Ta₃SiC₂S₄ (space group #164) by r2SCAN+rVV10 → solar absorption efficiency of a flat surface 54 %, plasmonic figure of merit −ε′/ε″ at 633 nm 0.00, R(633 nm) 50 %
LiPbTb₃Te₃ (space group #221), temperature: 300, doping: 20 by a constant relaxation time in r2SCAN with spin-orbit coupling → S (n-type, 10²⁰ cm⁻³, 300 K, constant τ) -44 uV/K, thermopower at 300 K for hole doping of 10²⁰ cm⁻³ within the constant scattering time approximation 35 uV/K
LaBC₅ (space group #38) by PBEsol, quasi-harmonic to first order → average linear thermal expansion coefficient at 300 K (PBEsol) 5.3 ppm/K, DFT-PBEsol average linear TEC in the range 300–1000 K 6.5 ppm/K, average Grüneisen parameter at 300 K (PBEsol) 1.14, isochoric thermal pressure coefficient at 300 K calculated with the PBEsol functional 2.18 MPa/K
LiPd2B (space group Amm2) by r2SCAN → crystallographic density Dx 7.98 g/cm^3, cohesive energy (E_coh) 4.20 eV atom⁻¹, total DOS at the Fermi energy 0.295 per eV per atom
rhombohedral perovskite cesium germanium triiodide by HSE06 with spin-orbit coupling → HSE06+SOC band gap 0.90 eV, HSE06 spin splitting at the valence band maximum 4 meV, HSE06 valence-band-edge Rashba constant 0.39 eV Å, single-axis spin fraction at the valence band edge in HSE06 50 %, overall weight of one spin axis in the VB-edge spin texture with the HSE06 hybrid functional 50 %, conduction-band split-off energy (HSE06) 0.176 eV [measured: band gap = 1.6 eV]
BaPdH₂ (space group #127) by PBEsol → crystallographic density Dx 6.71 g/cm^3, total DOS at the Fermi energy 0.12 per eV per atom
magnesium indium selenide (space group #74) by r2SCAN+rVV10 → effective hole mass mh* along the direction of largest mass 1.20 m_e, energy separation to the next band at the valence band maximum 0.41 eV, smallest vertical gap to the next band up among states near the conduction band edge 0.51 eV, minimum VB1–VB2 splitting over states near the VBM 0.00 eV, average effective mass of the heavier carrier 1.04 m_e
antimony triiodide (space group #9) by HSE06 → calculated Eg (direct) 2.07 eV [measured: SbI3 (R-3): band gap = 2.2 eV]
Li₂VO₂N (space group #36) by HSE06 → calculated E_gap 3.5 eV
VSiB (space group #63) by r2SCAN → ρph(300 K) along the best-conducting direction (r2SCAN) 9.24 uOhm cm, r2SCAN electrical resistivity anisotropy ratio (max/min) 2.05, electron-phonon resistivity at 77 K in the Ziman approximation 0.49 uOhm cm, temperature coefficient of the phonon-limited resistivity at 300 K in r2SCAN 0.492 % per K, r2SCAN Drude scattering time τ at 300 K 40.2 fs, Drude plasma frequency calculated with r2SCAN 3.10 eV
Ba₂H₃I (space group #164) by a symmetry test for piezoelectricity → maximum shear piezoelectric coefficient 0.0 pC/N
Ac2PtO2 (space group I4/mmm) by HSE06 → volume per atom 22 A^3/atom
Pb₃Zn₁₇S₁₇ (space group #156) by r2SCAN, for the best-conducting or the mean polarisation (remark: above a zero of ε1 at 1.33 eV that is too damped to count) → lowest plasmon energy ħω_p (highest-conductivity or averaged polarization) 16.72 eV
tin selenohypodiphosphate (space group #7) by a fit to the RPA's screening (on r2SCAN's bands) → inverse screening length μ 1.19 Å⁻¹
Cs₃S₄I₉ (space group #3) by r2SCAN+rVV10 → crystallographic density Dx 3.77 g/cm^3, formation energy ΔEcp relative to the most competing phases 55 meV atom⁻¹, cohesive energy (E_coh) 2.39 eV atom⁻¹
Hg2SiF6 (space group P3m1) by r2SCAN → total magnetic moment per atom 0.0 μB per atom